DFT results

Q: What does r²SCAN give for Dy8 Ge6 Na2 O26 (0001) (space group #147) (remark: may be polar)?
A: The surface energy σ is 0.84 J m-2.

Task: estimate the r²SCAN result for Ag2 Cd1 S4 Si1 (1 2 0) (space group #31).
Answer: surface energy σ 0.26 J m-2

Q: What does r2SCAN+U+rVV10 give for the (0001) surface of Cs2Cu3O4 (space group R-3m)?
A: The surface energy σ is 0.21 J m-2.

Task: estimate the r²SCAN result for the (100) surface of LiGdAg3Ir3(SO4)8 (space group C2) (remark: perhaps lowered by a distortion).
Answer: surface energy σ 0.54 J m-2

Q: What does r²SCAN give for Ni4 V1 Zr1 (2 1 0) (space group #216)?
A: The surface energy σ is 2.51 J m-2.

Task: estimate the r²SCAN result for β-cristobalite-type germanium(IV) oxide (1 1 2) (space group #122).
Answer: surface energy σ 1.27 J m-2

Q: What does r²SCAN give for the (112) surface of LiLaPd6B (space group P42/mmc)?
A: The surface energy σ is 1.43 J m-2.

Q: What does r2SCAN+rVV10 give for Ac5 Ag1 S4 (1 1 1) (space group #123)?
A: The surface energy σ is 0.83 J m-2.

Q: What does r2SCAN+rVV10 give for beryllium difluoride (0001) (space group #166) (remark: may be polar)?
A: The surface energy σ is 1.38 J m-2.

Task: estimate the r²SCAN result for Ga1 Ir3 (213̄0) (space group #194).
Answer: surface energy σ 1.96 J m-2

Task: estimate the r2SCAN+rVV10 result for Al9 In1 Mg5 Te20 (2 1 0) (space group #82).
Answer: surface energy σ 0.56 J m-2

Q: What does r²SCAN give for Al1 Ca1 Y1 (1 0 0) (space group #194)?
A: The surface energy σ is 0.93 J m-2.

Task: estimate the r²SCAN result for Al2 O7 Si2 (1 1 1) (space group #12) (remark: perhaps lowered by a distortion).
Answer: surface energy σ 0.71 J m-2

Q: What does r2SCAN+rVV10 give for O8 Te1 Th3 (0 1 0) (space group #8)?
A: The surface energy σ is 1.22 J m-2.

Task: estimate the r2SCAN+rVV10 result for Ag1 Cs1 Te1 (0 1 0) (space group #2).
Answer: surface energy σ 0.25 J m-2

Task: estimate the r²SCAN result for Ag1 Ca2 O6 Re1 (1 0 2̄) (space group #14).
Answer: surface energy σ 0.83 J m-2

Task: estimate the r²SCAN result for ThCr2Si2-type NdCo₂Si₂ (0 0 1) (another cut, no spin).
Answer: surface energy σ 1.76 J m-2

Task: estimate the r²SCAN result for Se1 Zr1 (0 0 1) (space group #109).
Answer: surface energy σ 1.42 J m-2

Q: What does r²SCAN give for As3 C12 F32 N12 Re1 (0 0 1) (space group #1)?
A: The surface energy σ is 0.01 J m-2.

Q: What does r²SCAN give for the (001) surface of Nb3Ag (space group C2/m)?
A: The surface energy σ is 0.88 J m-2.

Task: estimate the r²SCAN result for MAX-phase Mo₂GaC (101̄1).
Answer: surface energy σ 1.95 J m-2

Q: What does r²SCAN give for Ca4 Ga6 O13 (2 1 1) (space group #217)?
A: The surface energy σ is 1.17 J m-2.

Q: What does r²SCAN give for L12 FePt₃ (1 1 1)?
A: The surface energy σ is 1.88 J m-2.

Q: What does PBEsol give for the (102) surface of L10 PtZn (space group P4/mmm)?
A: The surface energy σ is 1.79 J m-2.